Q: What does scalar-relativistic r2SCAN give for an isolated pair of neutral Mo and Hg atoms (lowest electronic state found, spin-unrestricted) (remark: spin-contaminated, so the true ground state's may differ)?
A: The excess of α over β electrons at an interatomic distance of 1.6 Å is 4.

Task: estimate the ωB97X-D3(BJ) result for gaseous TaF4(SMe)⁻ (doublet, anion of: tetrafluoro(methanethiolato)tantalum).
Answer: minimum center–ligand bond length r(Ta–F) 1.912 Å, largest Ta–F separation between centre and ligand 1.997 Å, Ta–S separation 2.348 Å, minimum F-Ta-F angle 88 degrees, maximum bond angle θ(F-Ta-F) 171 degrees and θ_min(F–Ta–S) 90 degrees